Simulation summary

We ran r2SCAN ΔSCF on r2SCAN+rVV10 geometries on an O atom (bonded to C, and to 2 Rh of the surface) of intact adsorbed acetone on bare Rh(111) slab (coverage 1.01 per nm²) (remark: not checked against measurements) and found that its core-level O 1s binding-energy shift (relative to O bonded to C in gaseous acetone, after adding the adsorbate-free surface's work function) is -2.24 eV, its initial-state part of the O 1s shift (relative to O bonded to C in gaseous acetone, after adding the adsorbate-free surface's work function) is 2.14 eV and its final-state (screening) part of the O 1s shift (relative to O bonded to C in gaseous acetone, after adding the adsorbate-free surface's work function) is -4.38 eV.